DFT results

Within LAK on r2SCAN geometries, a Zn atom (bonded to 4 O at 1.90 to 2.16 Å) in amorphous InGaZnO4 of low density (5.53 g/cm³) (defect-free, quenched sample 7) (remark: such values missed their lab check; a learned potential made the glass) is found to have a quadrupole coupling C_Q of ⁶⁷Zn of 32.3 MHz.